Formula & Space group & Method & Volume [Å³ per atom] \\
\hline
K2CaBr4 & I4/mmm & rMS-RPBEl & 42 \\
Co2NiCu3 & P3m1 & PBEsol & 11 \\
Zr2Mn3Ga & P63/mmc & PBE & 15 \\
Cd2CuHgTe4 & Pmm2 & MACE-MPA-0 (machine-learned potential) & 34 \\